Computed values

With SevenNet-l3i5 (machine-learned potential), we obtain for the point defect Si_Ge[0] (site 2 of 2) in monoclinic GeSi2N4 (Pm) (relative to the pure elements, supercell of 28 atoms) a defect formation energy of -2.51 eV.

With DFT (PBEsol), we obtain for the point defect Sc_Hf in tetragonal hafnium carbide (I4/mmm) (6.25% Sc doping, +0.5% biaxial strain in the (001) plane) a cell length a of 3.272 Å, a unit-cell edge length c of 4.611 Å, a mean distance between the dopant and its 6 nearest neighbours of 2.327 Å and a relative change in volume per atom of -0.023 %.